Formula; Space group; Case; Method; Result
CsW3Br3Cl4; R3; -; DFT-r2SCAN; net spin moment 0.00 Bohr magnetons per atom
NaCr2RhO8; C2/m; -; r2SCAN+U; computed bandgap 0.94 eV
In2BiTe; P4/mmm; -; DFT-r2SCAN; B0 47 GPa
Zr2CCl2; P-3m1; spin-orbit: if heavy; phonons alone in r2SCAN, at 300 K; "phonon-limited electrical resistivity at 300 K 62.63 uOhm cm; electron MFP at 300 K (r²SCAN, incl. SOC correction if any) 8.9 nm"
Tl3NbS4; I-43m; -; r2SCAN+rVV10; net spin moment 0.00 Bohr magnetons per atom
HgZnTe2; I-42d; temperature: 600, bands: hse06, carriers: holes, doping: 19; phonons at Γ and the response to a field (r2SCAN); "relative permittivity εr (static, AMSET input) 16.3; effective PO phonon energy ħω_PO 14 meV"
(1 1 1)-oriented ThSnS surface; P4/nmm; -; r2SCAN+rVV10; surface formation energy 1.06 J m-2
InSbTeSe2; R3m; -; DFT-HSE06; computed bandgap 0.81 eV